DFT results

## Ag(100)|MgO|NiO at +0.25% strain
VASP (PBE+U) results
workfunction: 3.71 eV
ordering energy E<sub>ord</sub>: 46.1 meV
separation work: 0.360 J m-2